Simulation summary

Within PBEsol, a sheet of WMoS4 (-1% uniaxial strain along a shortest lattice vector) is found to have a total energy per atom referenced to zero strain of 1.387 meV per atom and a uniaxial membrane stress (negative in compression) of -1.476 N/m.

Within PBEsol, Ga2 In1 O6 Sc1 (Cm, No. 8) ((001)-plane biaxial strain: +3%) is found to have a total energy per atom referenced to zero strain of 15.82 meV per atom and a mean in-plane stress σ$_{∥}$ (positive = tensile) of 7.345 GPa.

Within PET-OMat-S (machine-learned potential), Cd3 S2 Se2 Zn1 (R3m, No. 160) ((11$\bar{2}$0)-plane biaxial strain: +1.5%) is found to have a total energy per atom referenced to zero strain of 3.136 meV per atom and a mean in-plane stress σ$_{∥}$ (positive = tensile) of 1.254 GPa.

A sheet of GeBiSbTe4 (+1% biaxial strain in its plane) was studied in r2SCAN+rVV10 (remark: doubtful: it includes the strain energy of another functional's geometry), where its total energy per atom referenced to zero strain equals 5.132 meV per atom.

Within PBEsol, tiemannite (mercury selenide) ((001)-plane biaxial strain: +4.5%) is found to have a total energy per atom referenced to zero strain of 12.61 meV per atom and a mean in-plane stress σ$_{∥}$ (positive = tensile) of 1.550 GPa.

Within PBE+D3(BJ), Bi1 Sb1 Se1 Te2 (P2$_{1}$/m, No. 11) ((010)-plane biaxial strain: +1.6%) is found to have a total energy per atom referenced to zero strain of 3.257 meV per atom and a mean in-plane stress σ$_{∥}$ (positive = tensile) of 1.003 GPa.

Within r2SCAN, Co1 Ge1 Ir1 Si1 (P2$_{1}$, No. 4) (uniaxial [001] strain of -2%) is found to have a total energy per atom referenced to zero strain of 1.232 meV per atom and a uniaxial stress (tension positive) of -1.560 GPa.

Within PBEsol, HgZnSe2 (P3m1) (+2.4% uniaxial strain along [1-100]) is found to have a total energy per atom referenced to zero strain of 2.003 meV per atom and a uniaxial stress (tension positive) of 1.201 GPa.

Cd2 Hg2 S1 Te3 (Pm, No. 6) ((100)-plane biaxial strain: -2.4%) was studied in Stillinger-Weber (force field), where its total energy per atom referenced to zero strain equals 6.804 meV per atom and its mean in-plane stress σ$_{∥}$ (positive = tensile) equals -1.489 GPa.

A sheet of C (-1.6% biaxial strain in its plane) was studied in PBEsol, where its total energy per atom referenced to zero strain equals 19.29 meV per atom and its average in-plane stress (tensile positive) equals -7.282 N/m.

N8 Si5 Zr1 (Pm, No. 6) ((010)-plane biaxial strain: +3%) was studied in PBE, where its total energy per atom referenced to zero strain equals 28.41 meV per atom and its mean in-plane stress σ$_{∥}$ (positive = tensile) equals 12.67 GPa.

F2 I1 Na1 O2 (Cmcm, No. 63) ((010)-plane biaxial strain: +1.2%) was studied in PET-MAD-S 1.6 (machine-learned potential), where its total energy per atom referenced to zero strain equals 1.239 meV per atom and its mean in-plane stress σ$_{∥}$ (positive = tensile) equals 1.028 GPa.